First-principles data

HSE predicts that a-In-Ga-Zn-O (In:Ga:Zn = 2:1:1) containing an O_i defect (at a site where it rests at charge 0 as a peroxide ion, with O bonded to In at 2.19 Å, In at 2.19 Å, and O bonded to Zn at 1.94 Å, Zn at 2.04 Å) (remark: a learned potential made the glass; not checked against measurements, and a related check on crystals missed; a single hole may be bound too weakly; one site in one model) has a transition level ε(0/-) measured down from the CBM of 0.38 eV, a transition level ε(-/2-) measured down from the CBM of 1.45 eV, an acceptor ionization energy (0/-) of 1.96 eV and a transition level ε(-/2-) measured from the VBM of 0.90 eV.
DD-PBE0 predicts that a-In-Ga-Zn-O (In:Ga:Zn = 1:4:1) containing an H_i defect (average of all samples) (remark: a learned potential made the glass; not checked against measurements) has a position of the (+1/-1) defect level below the bottom of the conduction band (energetically most favourable site for each charge, hydride centres only at -1) of -0.01 eV.